Simulation summary

Q: What does r2SCAN meta-GGA give for SrCa2Zn2Ga2 in R-3m?
A: The hyperbolic bandwidth is 0.00 eV and the absorptive part ε_2 of the interband dielectric function averaged from 800 to 2500 nm is 19.

Q: What does r2SCAN meta-GGA give for SrAg9Zn3 in C2/m?
A: The N_4d(E_F) of Sr in states/(eV·Sr atom) is 0.61, the N_4d(E_F) of Ag in states/(eV·Ag atom) is 0.039 and the N_3d(E_F) of Zn in states/(eV·Zn atom) is 0.006.